r2SCAN predicts that GaN:S (P6_3mc, N_S = 6.1×10²⁰ cm⁻³, substitutional on 1.39% of the N sublattice) (neutral dopants in a periodic supercell, lattice constants fixed at the undoped r2SCAN values, 3m site symmetry) (remark: not checked against measurements) has a mean nearest-neighbor distance of S of 2.256 Å, a shortest nearest-neighbor distance of S of 2.251 Å, a longest nearest-neighbor distance of S of 2.270 Å, a displacement of S from the lattice site of 0.02 Å and a mean nearest-neighbor distance of the replaced atom in the undoped host of 1.948 Å.